| formula | case | theory | remark | binding energy E$_{b}$ of the ruthenium 3d5/2 level with respect to the Fermi energy after calibration to one experimental line [eV] | Ru 3d5/2 relative binding energy (substrate line set to zero) [eV] |
|---|---|---|---|---|---|
| bare Ru(0001) | surface Ru atom (bonded to 9 Ru, and to C of the adsorbate; 0.2 Å above the adsorbate-free surface's top heavy atom) beside intact adsorbed 1,3-dimethylimidazol-2-ylidene, coverage 0.99 per nm² | RPBE ΔSCF on r2SCAN+rVV10 geometries | its lab check passed, but had no case like this | 279.84 | -0.15 |